La2Ir3AgGa4 (P-4m2) by optB88-vdW -> density of states within about 0.4 eV of the Fermi level 0.702 states/eV per atom
SnSO (Imma) by HSE06 -> computed band gap 1.93 eV
W₆Lu₃LaO₂₄ (P1) by r²SCAN -> mean distance from Lu to its 8 nearest neighbours 2.340 Å
Au₃Na₂KAs₂ (R3̄m) by SG4 -> volume 23.4 Å³ per atom
rock-salt InSe (Fm3̄m), In-site Gd, 1 of 16 replaced by SevenNet-l3i5 (machine-learned potential) -> substitution energy -3.12 eV
TlHgKTe (F4̄3m), Te-site Bi, 1 of 8 replaced by PBEsol -> substitution energy 1.55 eV
InRhIrTi (I4̄m2), In-site Sn, 1 of 8 replaced by PBEsol -> substitution energy -0.26 eV
HfZr3V2N6 (P-1), neutral Zr vacancy (site 2 of 2), 24-atom cell by r2SCAN+rVV10 -> density of states within about 0.4 eV of the Fermi level 0.267 states/eV per atom, spin polarisation near the Fermi level 29.73 %, net spin moment of the cell 7.911 μB, largest spin moment on one atom 1.737 μB
PdRhFe (P4/nmm) by HSE06 (remark: doubtful: it includes the strain energy of another functional's geometry) -> formation energy -0.26 eV per atom
Al₂GaAs₃ (Pmn2₁), (100) facet, thickness t = 6.0 Å by HSE06 -> ionization energy 5.71 eV
CoTiSi (Pnma) by r2SCAN+rVV10 (remark: doubtful: it includes the strain energy of another functional's geometry) -> formation energy -0.79 eV per atom
Fe₃Mn₂ (C2/m) by PBEsol -> density of states within about 0.2 eV of the Fermi level 1.225 states/eV per atom, spin polarisation near the Fermi level 46.48 %, largest spin moment on one atom 2.122 μB
Al₉MoNbTa (Cm), neutral vacancy on the Al sublattice (next to 8 Al, 1 Mo and 3 Nb), supercell of 36 atoms by r2SCAN+rVV10 -> density of states within about 0.4 eV of the Fermi level 0.215 states/eV per atom, net spin moment of the cell 0.000 μB, largest spin moment on one atom 0.000 μB
AlV₅ (C2/m), vanadium-site Ta (site 2 of 3), 1 of 20 replaced by mBEEF (remark: doubtful: it includes the strain energy of another functional's geometry) -> substitution energy 0.15 eV
GaCrTaC (P6̄m2), neutral Ga-on-Cr antisite, supercell of 32 atoms by r²SCAN -> density of states within about 0.4 eV of the Fermi level 0.382 states/eV per atom, spin polarisation near the Fermi level 27.26 %, largest spin moment on one atom 1.985 μB
Ga2Al2P3Sb (P3m1), neutral Sb vacancy, 32-atom cell by r²SCAN -> mean outward shift of the defect site's first shell of neighbours -0.166 Å, largest shift of a host atom 0.597 Å